Simulation summary

ZrIr6Ga5 (Cmmm); DFT-r2SCAN; states at the Fermi level: 0.23 per eV per atom
NpHTeI (R3m); r2SCAN+rVV10; states at the Fermi level: 0.43 per eV per atom
La3Mg3Al8 (Immm); DFT-r2SCAN; states at the Fermi level: 0.41 per eV per atom
Zr3AsTe3 (P21/m); r2SCAN+rVV10; states at the Fermi level: 0.46 per eV per atom
DyPdIn (P-62m); DFT-r2SCAN; states at the Fermi level: 0.79 per eV per atom
Y5RuCu4 (P4/mmm); DFT-r2SCAN; states at the Fermi level: 0.60 per eV per atom
TaZn2 (P63/mmc); DFT-r2SCAN; states at the Fermi level: 0.32 per eV per atom
CaAgSn (P-6m2); DFT-r2SCAN; states at the Fermi level: 0.23 per eV per atom
La8AuZn2 (C2/m); DFT-r2SCAN; states at the Fermi level: 0.85 per eV per atom
Zr4ZnC2 (Cmcm); DFT-r2SCAN; states at the Fermi level: 0.46 per eV per atom
Sr2Cu3Si2 (C2/m); DFT-r2SCAN; states at the Fermi level: 0.42 per eV per atom
NbMo4 (C2/m); DFT-r2SCAN; states at the Fermi level: 0.49 per eV per atom
ZrNbAs (Pmmn); DFT-r2SCAN; states at the Fermi level: 0.52 per eV per atom
La8FeIn2 (C2/m); DFT-r2SCAN; states at the Fermi level: 0.88 per eV per atom
La6Sb3As2Te (C2/m); r2SCAN+rVV10; states at the Fermi level: 0.22 per eV per atom
ScTiCoRu (P4mm); DFT-r2SCAN; states at the Fermi level: 0.31 per eV per atom
ScNbGe (P4/nmm); DFT-r2SCAN; states at the Fermi level: 0.45 per eV per atom
ZrMn2 (P63/mmc); DFT-r2SCAN; states at the Fermi level: 0.49 per eV per atom
CrMoSe4 (P-6m2); r2SCAN+rVV10; states at the Fermi level: 0.11 per eV per atom
La4NiPt2 (C2/m); DFT-r2SCAN; states at the Fermi level: 0.68 per eV per atom
PdTe5 (P2/m); r2SCAN+rVV10; states at the Fermi level: 0.38 per eV per atom
Pt2AuIn2 (P4/mbm); DFT-r2SCAN; states at the Fermi level: 0.33 per eV per atom
Y3Pd2Zn7 (R-3m); DFT-r2SCAN; states at the Fermi level: 0.55 per eV per atom
Ni2N (P4/mmm); DFT-r2SCAN; states at the Fermi level: 0.66 per eV per atom